DFT results

formula & case & functional & remark & result \\
\hline
hydroxylated monoclinic HfO2(-111), with 2.3 terminal OH, 2.3 bridging OH and 2.3 H2O per nm² & C atom (in C5HF6O2; bonded to 3 F and C; one of 2 alike) of reacted hexafluoroacetylacetone (enol) (split into C5HF6O2 (on Hf) and H (on O)), coverage 0.76 per nm² & HSE06 ΔSCF on r2SCAN+rVV10 geometries & not checked against measurements; other products may be lower & core-level C 1s binding-energy shift (relative to C bonded to 3 F and C in gaseous Hhfac, a mean over 2 such atoms) -1.53 eV \\
initially clean Cu(110) with 1.4 S atoms added per nm² & recoil ejection of S from the surface, T = 0 K, cell area A = 0.72 nm², outward recoil ⊥ surface, outermost S bound to 5 substrate Cu atoms & r2SCAN molecular dynamics & this method missed its lab check on differences between elements' cohesive energies & threshold recoil energy 5.48 eV; ratio of the threshold recoil energy to the frozen-atom removal energy 1.05 \\
the reaction (CH3)2NNH2* → CH3N(CH2)NH2* + H* on Ir(111) precovered with 1.9 (EtCp) per nm² & 1.61 nm² cell & optB88-vdW//rev-vdW-DF2 & the same calculation in rev-vdW-DF2 missed its lab check on clean surfaces' barriers & activation barrier from the adsorbed reactant 0.82 eV \\
GaAs & Ga-site Cr, charge 0, spin 3/2, about C3v symmetry, nucleus: As with 4 Ga at 2.45 Å, 6.25 Å from the atom with the most spin, mean of 3 alike & DD-PBE0 on HSE06 geometries & rough, as it's sensitive to the k-mesh & quadrupole coupling eQVzz/h of ⁷⁵As 5.26 MHz \\